compound	symmetry	system	method	remark	result
protolysis of C6H7O7⁻ in water (C6H7O7⁻ ⇌ C6H6O7²⁻ + H⁺)	-	ligand, in any protonation state: citrate	ωB97M-V/C-PCM//B3LYP-D4 with no outer waters and a literature proton hydration energy	the same calculation in ωB97M-V/SMD missed its lab check	−log₁₀ K_a (T = 25 °C) 4.0
Nb	Im-3m	free-standing 0.67 nm thick (111) film, 7 atomic layers, 300 K, current along [10-1]	PBEsol + non-self-consistent spin-orbit coupling on rescaled r2SCAN geometries	not checked against measurements; functionals differ widely on its moments	ballistic conductance per width G/W at -0.2 eV relative to the Fermi level 7.18 G₀/nm; ballistic conductance per width G/W at -0.1 eV relative to the Fermi level 5.53 G₀/nm; ballistic conductance per width G/W at +0.1 eV relative to the Fermi level 6.21 G₀/nm; ballistic conductance per width G/W at +0.2 eV relative to the Fermi level 6.34 G₀/nm